Computed values

Q: What does PBEsol on rescaled r²SCAN geometries give for the Cu_Ir-N_i pair in iridium (Ir) [Fm-3m] (108-site supercell) (remark: not checked against measurements; only an order of magnitude, with no vibrational entropy)?
A: The log10 of the equilibrium association constant K = [XY]/([X][Y]) in dilute solution at 100 °C (pair and free-solute concentrations per host atom) is 4.4 and the log10 of the equilibrium association constant K = [XY]/([X][Y]) in dilute solution at 400 °C (pair and free-solute concentrations per host atom) is 2.8.

Task: estimate the RPBE on rescaled r²SCAN geometries result for the Mn-F pair (Mn on Co's site and F off-centre on a vacant Co site) in Co [Fm-3m] (108-site supercell) (remark: not checked against measurements; may include binding to the vacancy beside F; only an order of magnitude, with no vibrational entropy).
Answer: log10 of the equilibrium association constant K = [XY]/([X][Y]) in dilute solution at 100 °C (pair and free-solute concentrations per host atom) 4.3 and log10 of the equilibrium association constant K = [XY]/([X][Y]) in dilute solution at 400 °C (pair and free-solute concentrations per host atom) 2.7

Task: estimate the RPBE on rescaled r²SCAN geometries result for the H-H pair (interstitial H) in Mo [Im-3m] (108-site supercell) (remark: not checked against measurements; only an order of magnitude, with no vibrational entropy).
Answer: log10 of the equilibrium association constant K = [XY]/([X][Y]) in dilute solution at 100 °C (pair and free-solute concentrations per host atom) 0.3 and log10 of the equilibrium association constant K = [XY]/([X][Y]) in dilute solution at 400 °C (pair and free-solute concentrations per host atom) 0.2

Q: What does PBEsol on rescaled r²SCAN geometries give for the substitutional Co-F pair (both on Cu sites) in copper (Cu) [Fm-3m] (108-site supercell) (remark: not checked against measurements; only an order of magnitude, with no vibrational entropy)?
A: The log10 of the equilibrium association constant K = [XY]/([X][Y]) in dilute solution at 100 °C (pair and free-solute concentrations per host atom) is 0.6 and the log10 of the equilibrium association constant K = [XY]/([X][Y]) in dilute solution at 400 °C (pair and free-solute concentrations per host atom) is 0.5.

Q: What does PBEsol on rescaled r²SCAN geometries give for the substitutional Cu-Ti pair (both on Al sites) in aluminum (Al) [Fm-3m] (108-site supercell) (remark: not checked against measurements; may not be converged with the k-mesh; only an order of magnitude, with no vibrational entropy)?
A: The log10 of the equilibrium association constant K = [XY]/([X][Y]) in dilute solution at 100 °C (pair and free-solute concentrations per host atom) is 1.9 and the log10 of the equilibrium association constant K = [XY]/([X][Y]) in dilute solution at 400 °C (pair and free-solute concentrations per host atom) is 1.7.